Computed values

Q: What does PBEsol give for NaAgBaFeV2O8 in #156 (remark: doubtful: the cell and its end members may not have kept one structure)?
A: The excess enthalpy over a mechanical mixture of P-3m1 Na2BaFeV2O8 and P-3m1 Ag2BaFeV2O8 is 16.55 meV atom⁻¹.